DFT results

With PBEsol ΔSCF on r2SCAN geometries, we obtain for the Ga(Si)-C(i) associate in 4H-SiC (4H polytype, charge -1, on the Si site with 4 C at 1.88 to 1.89 Å and the C site with 4 Si at 1.88 to 1.90 Å, atom: Ga with 5 C at 1.97 to 2.15 Å, part of the defect) (remark: such values missed their lab check, which had only other elements) a Ga 2p core-level shift with respect to Ga_Si in the -1 charge state of 0.60 eV. Calculations on the wet-chemical oxidation of silicon by an aqueous HF/H2O2 mixture as modeled at the Si-Si bond of the SiH(SiH3)(OH)-SiH3 cluster (microsolvated by 3 additional waters, 1 M etchant with its components preassociated, oxidation in a single step) with LC-ωPBE-D3(BJ)/SMD//B3LYP-D4 (remark: this method missed its lab check) yield a Gibbs free energy of association of the separated reactants into the reactant complex at 25 °C of 16.6 kJ mol⁻¹, a TS free energy vs. isolated reactants (2 new Si-O bonds, Si-Si and O-O cleaved, 3 H transfers) at 25 °C of 114.6 kJ mol⁻¹ and a Gibbs free energy of the product complex relative to the separated reactants at 25 °C of -505.3 kJ mol⁻¹.